Simulation summary

With r2SCAN meta-GGA, we obtain for SmCoSb3 (samarium cobalt antimonide) (Pbcm) (remark: 4f levels left out) a bandgap calculated with spin–orbit coupling (SOC) of 0.00 eV.

With r2SCAN meta-GGA, we obtain for intermetallic Ti6PtGa (Pm-3) a bandgap calculated with spin–orbit coupling (SOC) of 0.00 eV.

With r2SCAN meta-GGA, we obtain for intermetallic LaAuAl (Imm2) a bandgap calculated with spin–orbit coupling (SOC) of 0.00 eV.

With r2SCAN meta-GGA, we obtain for intermetallic Pd3Au13 (Amm2) a bandgap calculated with spin–orbit coupling (SOC) of 0.00 eV.

With HSE06 hybrid DFT, we obtain for Hf3Te4 (hafnium telluride) (P6_3/m) a bandgap calculated with spin–orbit coupling (SOC) of 0.00 eV.

With r2SCAN meta-GGA, we obtain for Co2AuGe4 (cobalt gold germanide) (R-3m) a bandgap calculated with spin–orbit coupling (SOC) of 0.00 eV.

With HSE06 hybrid DFT, we obtain for BaAu4As2 (barium gold arsenide) (C2/m) a bandgap calculated with spin–orbit coupling (SOC) of 0.00 eV.

Calculations on intermetallic Sc3CoSn3 (C2/m) with r2SCAN meta-GGA yield a bandgap calculated with spin–orbit coupling (SOC) of 0.00 eV.

With r2SCAN meta-GGA, we obtain for intermetallic TiAuAl2 (P4/mmm) a bandgap calculated with spin–orbit coupling (SOC) of 0.00 eV.

Calculations on intermetallic Hf6GaSn (Pm-3) with r2SCAN meta-GGA yield a bandgap calculated with spin–orbit coupling (SOC) of 0.00 eV.

Calculations on NbNiSb (niobium nickel antimonide) (Pnma) with HSE06 hybrid DFT yield a bandgap calculated with spin–orbit coupling (SOC) of 0.00 eV.

Calculations on Ta2IrB2 (tantalum iridium boride) (P4/mbm) with r2SCAN meta-GGA yield a bandgap calculated with spin–orbit coupling (SOC) of 0.00 eV.

Calculations on As5La6Sb (C2/m) with HSE06 hybrid DFT yield a bandgap calculated with spin–orbit coupling (SOC) of 0.00 eV.

Calculations on Y3MnTe (yttrium manganese telluride) (P2_1/m) with r2SCAN+rVV10 yield a bandgap calculated with spin–orbit coupling (SOC) of 0.00 eV.

Calculations on intermetallic Nb5Pd4Au (P4/mmm) with r2SCAN meta-GGA yield a bandgap calculated with spin–orbit coupling (SOC) of 0.00 eV.

With r2SCAN meta-GGA, we obtain for Ti6AgBi (Amm2) a bandgap calculated with spin–orbit coupling (SOC) of 0.00 eV.

Calculations on VFeRuPt (Pmmm) with r2SCAN meta-GGA yield a bandgap calculated with spin–orbit coupling (SOC) of 0.00 eV.

Calculations on intermetallic Ba3Co4Sn16 (I4/mmm) with r2SCAN meta-GGA yield a bandgap calculated with spin–orbit coupling (SOC) of 0.00 eV.

With r2SCAN+U, we obtain for Cs3Ag2PuBr9 (cesium silver plutonium bromide) (P-3m1) a bandgap calculated with spin–orbit coupling (SOC) of 0.00 eV.

Calculations on GeSb2Zr6 (P-62m) with r2SCAN meta-GGA yield a bandgap calculated with spin–orbit coupling (SOC) of 0.00 eV.

Calculations on intermetallic Sr2Rh4AuSn3 (P-4m2) with r2SCAN meta-GGA yield a bandgap calculated with spin–orbit coupling (SOC) of 0.00 eV.

Calculations on Hf3VSe8 (hafnium vanadium selenide) (R-3m) with r2SCAN+rVV10 yield a bandgap calculated with spin–orbit coupling (SOC) of 0.00 eV.

With r2SCAN meta-GGA, we obtain for intermetallic Mg2IrZn6 (P4_2/mnm) a bandgap calculated with spin–orbit coupling (SOC) of 0.00 eV.

Calculations on intermetallic CuAu (Pm-3m) with r2SCAN meta-GGA yield a bandgap calculated with spin–orbit coupling (SOC) of 0.00 eV.